compound  space group  case  theory  remark  lowest principal value of the saddle's elastic dipole less the ground state's orientation average (positive if it expands the crystal) [eV]  middle principal value of the saddle's elastic dipole less the ground state's orientation average (positive if it expands the crystal) [eV]  highest principal value of the saddle's elastic dipole less the ground state's orientation average (positive if it expands the crystal) [eV]
3C-SiC  F-43m  Ca migration by the interstitial mechanism, path: the lowest for long-range travel, charge +2  r²SCAN  a rival form or path lies close; not checked against measurements  -11.2  -4.1  19.4